K3Nb2S11 (C2/c, no. 15)
functional: DFT (r2SCAN)
remark: doubtful: the differences between the cells may be largely numerical noise or rounding
conduction-band effective mass: 4.43 mₑ

Br2Fr3H (P-3m1, no. 164), on the lattice of Fr3HCl2
functional: PET-MAD-S 1.6+D3(BJ) (machine-learned potential)
elastic stiffness coefficient c44: 12.54 GPa
Poisson's ratio (Voigt–Reuss–Hill average): 0.318
polycrystalline longitudinal elastic wave velocity vl: 1.889 km/s
transverse wave speed cT in a polycrystalline solid: 0.976 km/s
Debye temperature from elastic constants: 96.11 K

FeNZr2 (P63/mmc, no. 194)
functional: DFT (PBEsol)
incompressibility: 171 GPa

Co4Ge6V (I-42m, no. 121)
functional: DFT (PBEsol)
heat of formation: -0.19 eV atom⁻¹

Al6SSe5 (P3m1, no. 156), at 1 GPa
functional: revPBE0
calculated lowest direct bandgap: 3.901 eV

Ti4CuRh (P4/mmm)
functional: DFT (PBEsol)
heat of formation: -0.36 eV atom⁻¹

TaZn7 (Fm-3m, no. 225)
functional: DFT (r2SCAN)
cell volume per atom: 14.8 Å3/atom

LaYIr2Zn (Pmmn), at 3 GPa
functional: DFT (r2SCAN)
unit-cell edge length a: 5.857 Å
cell length b: 8.383 Å
c: 8.348 Å
density: 10.98 g cm⁻³
mean nearest-neighbor separation: 2.712 Å
shortest bond length from Ir to its first coordination sphere: 2.536 Å

Al4As4SZn (R3m, no. 160)
functional: rSCAN
remark: doubtful: it includes the strain energy of another functional's geometry
heat of formation: -0.71 eV atom⁻¹

IrMnP (P-62m, no. 189)
functional: PBEsol+DMFT
largest paramagnetic-state d-shell local moment at long times: 3.256 μB
largest instantaneous d-electron local moment: 3.472 μB

CCaRh (P42/mmc, no. 131)
functional: DFT-LDA
remark: doubtful: it includes the strain energy of another functional's geometry
heat of formation: 0.01 eV atom⁻¹

C22H12Te4 (P-1, no. 2)
functional: r2SCAN+D3(BJ)
remark: doubtful: two programs disagree under rVV10
mh* (harmonic average over directions): 2.373 mₑ

ordered GaTe0.25Se0.75 (Cm, no. 8), +0.8% uniaxial strain along [010]
functional: r2SCAN+D3(BJ)
conduction-band effective mass: 0.17 mₑ

Al2Mn2Si (P-3m1, no. 164)
functional: DFT (r2SCAN)
transverse wave speed cT in a polycrystalline solid: 3.672 km/s
Debye temperature from elastic constants: 500.1 K

BGaN2 (P-4m2, no. 115), -1% uniaxial strain along [110]
functional: hybrid DFT (HSE06)
remark: doubtful: the result may have an error that comes from the set-up or the analysis
mh* (harmonic average over directions): 0.582 mₑ

CdK2SiTe4 (I-42m, no. 121)
functional: PET-MAD-S 1.6 (machine-learned potential)
cell volume per atom: 33.3 Å3/atom

cubic SrVO3 (Pm-3m), +6.75% shear strain between [110] and [001]
functional: DFT-LDA
mean density of states in a window of roughly ±0.2 eV centred on EF: 0.305 states/eV per atom

BeCN2 (I-42d, no. 122)
functional: DFT (r2SCAN)
cell volume per atom: 9.4 Å3/atom

Ga2Ir2ScSr (P-3m1, no. 164)
functional: r2SCAN+rVV10
mean density of states in a window of roughly ±0.2 eV centred on EF: 0.307 states/eV per atom

As3Ce2Ir4Mn (P-4m2, no. 115)
functional: MACE-MPA-0 (machine-learned potential)
remark: not the ground state
lowest zone-centre optic mode frequency (negative when imaginary): 45.59 cm-1

Ba5SnS6 (C2/m), +1.5% biaxial strain in the (100) plane
functional: hybrid DFT (HSE06)
cell volume per atom: 32.0 Å3/atom

ordered SrZr0.5Ti0.5N2 (P4mm, no. 99)
functional: DFT (PBEsol)
cell volume per atom: 15.4 Å3/atom

CuP2ScSe6 (P-31c, no. 163)
functional: DFT (PBEsol)
calculated energy gap: 0.71 eV

Ir4Sc3Zn (R-3m, no. 166)
functional: AM05
mean density of states in a window of roughly ±0.2 eV centred on EF: 0.365 states/eV per atom